DFT (r2SCAN) predicts that ordered W0.875Mo0.125 in Im-3m has an average volume of tungsten atoms by Bader partitioning of 16.1 Å3 and an average volume of molybdenum atoms by Bader partitioning of 14.7 Å3. DFT (r2SCAN) gives Mg3Ni4In2 in P-3m1 an average volume of magnesium atoms by Bader partitioning of 5.7 Å3, an average volume of nickel atoms by Bader partitioning of 18.8 Å3 and an average volume of indium atoms by Bader partitioning of 20.8 Å3. r²SCAN+U gives BaMn3(CO3)4 in R32 an average volume of barium atoms by Bader partitioning of 22.5 Å3, an average volume of manganese atoms by Bader partitioning of 10.3 Å3, an average volume of carbon atoms by Bader partitioning of 3.1 Å3 and an average volume of oxygen atoms by Bader partitioning of 14.2 Å3. DFT (r2SCAN) predicts that TaNi2B2 in I4/mmm has an average volume of tantalum atoms by Bader partitioning of 11.7 Å3, an average volume of nickel atoms by Bader partitioning of 9.8 Å3 and an average volume of boron atoms by Bader partitioning of 8.4 Å3. DFT (r2SCAN) predicts that Rh5B2 in C2/c has an average volume of rhodium atoms by Bader partitioning of 13.8 Å3 and an average volume of boron atoms by Bader partitioning of 6.4 Å3. r²SCAN+rVV10 predicts that C10H8N2O8 in P2_1/c has an average volume of carbon atoms by Bader partitioning of 8.0 Å3, an average volume of hydrogen atoms by Bader partitioning of 2.7 Å3, an average volume of oxygen atoms by Bader partitioning of 16.6 Å3 and an average volume of nitrogen atoms by Bader partitioning of 10.1 Å3. r²SCAN+rVV10 gives La7CoBr12 in R-3 an average volume of lanthanum atoms by Bader partitioning of 24.2 Å3, an average volume of cobalt atoms by Bader partitioning of 29.4 Å3 and an average volume of bromine atoms by Bader partitioning of 39.8 Å3. DFT (r2SCAN) gives Mg2Ag5Au5 in C2/m an average volume of magnesium atoms by Bader partitioning of 5.8 Å3, an average volume of silver atoms by Bader partitioning of 18.0 Å3 and an average volume of gold atoms by Bader partitioning of 21.3 Å3.